First-principles data

Q: What does PBEsol give for the solute Al on the (111) surface of Cu (Fm-3m) (unreconstructed, with the A step (close-packed, with a square microfacet), on the vicinal (557) surface with terraces 12.4 Å wide, one Al per 7.6 Å of step, with Al as an adatom on the terrace, in an hcp hollow)?
A: The Δz above the unrelaxed top layer of the terrace is 1.82 Å and the nearest Al–Cu separation is 2.40 Å.

Q: What does PBEsol give for the Si impurity on the (0001) surface of ruthenium (#194) (Si substituting for a mid-terrace surface Ru atom, one per 8.1 Å of step, close-packed A step (square microfacet), unreconstructed vicinal (01-19) surface, alternating A and B steps, mean terrace width 10.5 Å)?
A: The Δz above the unrelaxed top layer of the terrace is -0.10 Å and the nearest Si–Ru separation is 2.57 Å.